When ZnTe:N (F-43m, [N] = 1.1×10²¹ cm⁻³, 6.25% of the Te sublattice) (periodic array of neutral dopants, at the undoped r2SCAN+rVV10 lattice, no spin-orbit coupling) is calculated with HSE06 on r2SCAN geometries (remark: not checked against measurements), the VBM shift upon doping, with host-core alignment is 0.003 eV, the Bloch character retained by the valence band edge is 89 %, the N contribution to the valence band maximum is 2.3 %, the CBM energy of the doped crystal relative to the pristine CBM, after alignment at the host cores is -0.557 eV, the spectral weight retained by the conduction band edge is 77 % and the nitrogen character of the conduction band edge is 5.8 %.

We ran r2SCAN+rVV10 on cubic rocksalt (B1) AlN with beryllium and zirconium substituting 4.17% and 4.17% of the cations, respectively (stress-free, one quasi-random Al44Be2Zr2N48 cell) and found that its effective coordination number of aluminum is 5.9, its mean bond length at Al sites is 2.023 Å, its effective coordination number of zirconium is 5.9, its mean bond length at Zr sites is 2.128 Å, its effective coordination number of beryllium is 3.1 and its mean bond length at Be sites is 1.766 Å.

We ran HSE06 on Hf on Y's site next to interstitial O in cubic Y2O3 in Ia-3 (in its lowest form at each charge) (remark: not checked against measurements) and found that its ΔEf (q = -1, EF = E_VBM) at a hydrostatic volume change ΔV/V0 = -1.5% is 4 meV, its ΔEf (q = -1, EF = E_VBM) at a hydrostatic volume change ΔV/V0 = +1.5% is -6 meV, its change in defect formation energy at -2% biaxial strain in the (001) plane, most favorable orientation, charge state -1, Fermi level at the VBM is -2 meV, its change in defect formation energy at +2% biaxial strain in the (001) plane, most favorable orientation, charge state -1, Fermi level at the VBM is -47 meV, its strain-induced shift in formation energy for the lowest-energy defect orientation, uniaxial stress along [110], -1% strain, q = -1, EF = E_VBM is -31 meV and its strain-induced shift in formation energy for the lowest-energy defect orientation, uniaxial stress along [110], +1% strain, q = -1, EF = E_VBM is -34 meV.

We ran PBE0-D3(BJ)//ωB97X-D3(BJ) on the gas-phase ligand exchange WCl6 + Al(N(CH3)2)3 → W(N(CH3)2)Cl5 + Al(N(CH3)2)2Cl (remark: not checked against measurements) and found that its H(TS) − ΣH(isolated starting reactants) at 298 K for step 2 of 2 on the singlet path is -36.8 kJ mol⁻¹.

We ran harmonic transition-state theory on rev-vdW-DF2 on SiH₃CH₃* → SiH₂CH₃* + H* on O-precovered, Si-terminated tetragonal MoSi₂(112) (12.1 O/nm²) (1.24 nm² cell) (remark: this method missed its lab check on clean surfaces' barriers; the layer has a lower arrangement that the search missed; the surface itself rearranges; may include a further rebuilding of the surface) and found that its log10(reaction probability per collision from the gas) at 300 °C, site blocking by the layer ignored is -9.8.

When one impact of a neutral 25 eV He atom on pristine W(100) (incident along the normal, on a line that passes 1.21 Å from W at the top and 1.58 Å from W at the top, slab at 0 K, depths below the host's highest atom, negative above it) is calculated with r2SCAN molecular dynamics (remark: one trajectory, not a mean), the Ek(slab) after 12.8 fs is 0.33 eV, the Ek(slab) after 15.2 fs is 0.50 eV, the Ek(slab) after 54.7 fs is 2.30 eV, the Ek(slab) after 69.3 fs is 2.79 eV, the Ek(slab) after 106.1 fs is 5.42 eV and the Ek(slab) after 210.7 fs is 5.45 eV.

When F_O-Mg_Al in α-aluminum(III) oxide in R3̄c (charge +1, spin 1/2, about C1 symmetry, nucleus: Mg with 1 F at 1.93 Å and 5 O at 1.93 to 2.22 Å, part of the defect, 2.22 Å from the atom with the most spin) is calculated with HSE06 (remark: HSE06, which gave the structure, may spread the hole too far; the isotropic part lacks core polarization), the ²⁵Mg Fermi contact term a_iso is 2.48 MHz and the b(²⁵Mg) = (A∥ − a)/2 is -0.55 MHz.

When vanadium replacing Ga in gallium monoarsenide (charge -1, spin 3/2, about C3v symmetry, nucleus: As with 3 Ga at 2.42 Å and 1 V at 2.50 Å, 2.5 Å from the atom with the most spin) is calculated with r2SCAN on HSE06 geometries, the CQ(⁷⁵As) is -116 MHz and the site spin magnetisation (Voronoi-cell integration) is -0.008 electrons.

We ran HSE06 on the Al adatom on freestanding monolayer buckled arsenene (remark: such sites, shapes and spins missed their lab check) and found that its μ_spin, net, at charge +1 is 0.0 μ_B, its Al–As bond length to the nearest neighbor (q = +1) is 2.37 Å, its height of the Al atom above the outermost atomic plane (q = +1) is 0.09 Å, its Bader net charge on aluminum in charge state +1 is 1.94 e, its μ_spin, net, at charge 0 is 1 μ_B and its Al–As bond length to the nearest neighbor (q = 0) is 2.38 Å.

We ran rev-vdW-DF2 on 6-layer MoS₂ in AbA BcB CaC BcB CaC AbA stacking (sites lettered from the bottom, anions in capitals) (remark: not checked against measurements; this method probably binds layers somewhat too strongly) and found that its interlayer E_bind (per interface) is 22.66 meV/Å².

When a Zn atom (bonded to 4 O; 3.57 Å from the defect) at an O vacancy (charge 0; the missing O was bonded to 1 Ga and 3 Zn; nearest metals Zn at 1.2 Å, Ga at 1.9 Å, Zn at 2.3 Å, Zn at 2.6 Å and Zn at 3.6 Å) in amorphous In-Ga-Zn oxide (In:Ga:Zn = 2:1:2) is calculated with r2SCAN (remark: such values missed their lab check; a learned potential made the glass; the sign means little, as η is near 1), the ⁶⁷Zn quadrupole coupling constant (C_Q) is 22.5 MHz and the EFG asymmetry parameter η is 1.

When an O atom (bonded to 2 Ga and 1 Zn; 2.91 Å from the defect) at an O vacancy holding two H (charge 0; as two H on metals; the missing O was bonded to 3 Ga; nearest metals Ga at 2.1 Å, Ga at 2.3 Å, Ga at 2.9 Å, Zn at 3.0 Å and Ga at 3.2 Å) in amorphous In-Ga-Zn oxide (In:Ga:Zn = 1:4:1) is calculated with r2SCAN (remark: not checked against measurements; a learned potential made the glass; includes a lasting rearrangement of the glass; with the core hole its sign may differ), the initial-state O 1s binding energy relative to the average for oxygen in the defect-free film is 0.20 eV and the initial-state O 1s core-level shift (CLS) from the same atom's binding energy in the pristine structure is -0.12 eV.

When aqueous Zr-O scission with the HF/H₃O⁺ pair as the etchant (Zr(OH)₃-OZr(OH)₃ cluster for ZrO₂) (3 further explicit waters, etchant at 1 mol/L, its parts already together, a path on which the metal first binds the new group) is calculated with ωB97M-V/C-PCM//B3LYP-D4 (remark: this method missed its lab check; includes the metal's uptake of water; the metal may hold too few waters; forms with a further bridge, which can be much lower, were left out), the Gibbs energy ΔG of the post-reactive complex relative to the reactants at infinite separation (25 °C) is -219.6 kJ mol⁻¹.

When the reaction Co(tmeda)Cl* → Co(tmeda)* + Cl* on Co/Si-terminated CoSi2(110) (tmeda: tetramethylethylenediamine) is calculated with optB88-vdW//rev-vdW-DF2 (remark: this method puts whole depositions too far uphill), the ΔEr (each adsorbed species calculated separately) is -0.45 eV.

When an In atom (bonded to 6 O; to 5 O without the defect; 3.68 Å from the defect) at interstitial H (charge -1; as H on metal; nearest metals In at 1.9 Å, In at 1.9 Å, In at 2.5 Å, In at 3.1 Å and In at 3.4 Å) in amorphous In-Zn oxide (In:Zn = 2:1) is calculated with LAK on r2SCAN geometries (remark: such values missed their lab check, which had only other elements; a learned potential made the glass; the structure isn't a minimum in HSE06; usually not the lowest form at this charge; includes a lasting rearrangement of the glass; the sign means little, as η is near 1), the ¹¹⁵In C_Q is -126 MHz.

We ran r2SCAN on r2SCAN+rVV10 geometries on the reaction Ti-O + CH3OH → Ti-OCH3 + H-O of one molecule with one Ti-O bond in TiO₂ glass (at one 2.08 Å bond picked for a low transition state, with the attacked Ti bonded to 5 O, and the leaving O to 2 Ti at an angle of 143° to the bond) (remark: barely checked against measurements; a learned potential made the glass; other bonds change too; probably about 0.2 eV too low, to judge by coupled cluster on molecules; the search is unsure in glasses with a metal; the attacked bond doesn't fully break) and found that its barrier height ΔE‡ relative to the infinitely separated molecule and glass is 0.59 eV and its barrier height from the molecule's lowest-energy configuration adjacent to the bond is 0.20 eV.

When the reaction H2O(g) → OH* + H* (dissociative adsorption) at two neighbouring top atoms (bare C and bare C) on otherwise H-covered diamond(111) (0.88 nm² cell) is calculated with transition-state theory on r2SCAN+rVV10 (remark: this method missed its lab check on barriers; a spin crossing wasn't calculated; a structure isn't fully relaxed), the log10 of the surface reaction rate constant in s⁻¹, starting from the adsorbed state, at 700 °C is 9.4.

We ran rev-vdW-DF2 on Al(iPr-amd)I adsorbed on Al-terminated NiAl(100) (iPr-amd: N,N'-diisopropylacetamidinate) (remark: some starts fell apart, so it may be short-lived) and found that its adsorbate-induced work function change, one adsorbate per 1.49 nm² is -0.26 eV and its wavenumber of the stiffest harmonic adsorbate mode is 3053 cm-1.

When ZnS (wurtzite), Ca content 16.7% of cation sites (stress-free, one quasi-random Zn40Ca8S48 cell, uniform polarization reversal through the layered hexagonal structure) is calculated with r2SCAN (remark: the same calculation in r2SCAN+rVV10 missed its lab check; real films switch at far lower fields), the theoretical intrinsic coercivity from the steepest slope of the polarization-reversal path, forward is 24.1 MV/cm and the intrinsic Ec from the steepest slope of the path (backward) is 24.3 MV/cm.

We ran HSE06 on Cl_N in monoclinic ScAl₇N₈ in Cm (an ordered alloy, on the 2a site with 4 Al neighbours at a mean 1.94 Å) (remark: not converged with the cell's size; the host's gap may be too narrow) and found that its (0/−1) acceptor level below the conduction band is 0.12 eV.

We ran B2GP-PLYP-D3(BJ)//ωB97X-D3(BJ) on the gas-phase dissociation S(NMe2)2 → S(NMe2) + NMe2 (remark: not checked against measurements) and found that its BDE(0 K) is 2.00 eV.

When a C atom (in C2H5Ga; bonded to 2 H, C and Ga) of reacted GaEt3 (split into C2H5Ga (on Pt) and 2 × C2H5 (on Pt)) on bare Pt(111) surface (coverage 0.94 per nm²) is calculated with r2SCAN ΔSCF on r2SCAN+rVV10 geometries (remark: its lab check passed, but had no case like this; other products may be lower), the EB(C 1s) (EF = 0, calibrated to one experimental line) is 283.69 eV.

We ran harmonic transition-state theory on rev-vdW-DF2 on the reaction BH3* → BH2* + H* on Ru(0001) precovered with 11.8 O per nm² (1.02 nm² cell) (remark: this method missed its lab check on clean surfaces' barriers; any barrier to entering the layer is left out) and found that its log10(reaction probability per collision from the gas) at 300 °C, site blocking by the layer ignored is 0.0.

When Sr_Si in elemental silicon (charge +1, 1 unpaired electron, Sr relaxed off the site) is calculated with r2SCAN (remark: rough, as its spin state depends on the k-points), the off-centre shift of strontium relative to the lattice site is 0.98 Å.